Simulation summary

## SnO2 (amorphous), reaction Sn-O + H2 → Sn-H + H-O of one molecule with one Sn-O bond, at one 1.93 Å bond picked for a low transition state and for a low product, with the attacked Sn bonded to 5 O, and the leaving O to 2 Sn at an angle of 128° to the bond, with the molecule beside it, before it reacts
r2SCAN+rVV10 results
remark: a learned potential made the glass
interatomic distance from the attacked Sn center to the leaving-group O: 1.93 Å
Sn–H distance (attacked atom to the molecule's attacking atom): 2.17 Å
H(attacking)–H(transferred) distance: 0.76 Å
d(O_leaving–H_transferred): 2.38 Å